Computed values

RPBE on r2SCAN geometries run on Ti2N in P42/mnm, Zn diffusing by the vacancy mechanism, on Ti's site, paired with a vacancy of Ti (remark: not checked against measurements; activation energies built on it missed their lab check) finished: migration energy along [001] = 2.08 eV, upper bound on the migration barrier for three-dimensional diffusion = 2.08 eV
PBEsol with a finer k-mesh on r2SCAN+rVV10 geometries run on W/o-HfO2/W stack in short circuit ((001)-oriented Pca2_1 film, (110)-oriented metal), 8 cation planes thick, bcc W strained to fit the film, abrupt single-domain model, polarization counted from cubic fluorite, with 1/2 O added and 1/2 H added for each outermost cation at its top interface, polarized toward the top interface (remark: the same calculation in HSE06 missed its lab check) finished: electron barrier Φe at the interface with negative bound polarization charge = 1.56 eV, electron Schottky barrier height with polarization pointing toward the interface = 1.82 eV, φBp at the interface where P points from the electrode into the film = 2.82 eV, hole SBH at the interface on the head side of the polarization vector = 2.57 eV
r2SCAN meta-GGA run on CuBe in Pm-3m, in shear on (110) along [001], other stresses relaxed (remark: past the first instability in r2SCAN) finished: minimum eigenvalue of the acoustic tensor at 14% shear strain = 7.3 GPa, minimum eigenvalue of the acoustic tensor at 21% shear strain = -22.1 GPa
ωB97M-V//ωB97X-D3(BJ) run on gaseous RuH(CH3O)Cl2(CO)2 finished: singlet–triplet gap (ET − ES) = 32.3 kJ/mol